crystal	case	method	remark	reaction energy per added molecule (on going from 4.51 to 5.26 per nm², negative if favourable) [eV]
bare Cu(100)	ordered monolayer of the phosphonic acid C8H19O3P (R-PO(OH)2 → RPO3H* + ½ H2, R = octyl)	rev-vdW-DF2	not checked against measurements; a small difference, which magnifies errors; at one density or more, a proton has passed between the heads, so the equation gives their average form	-2.1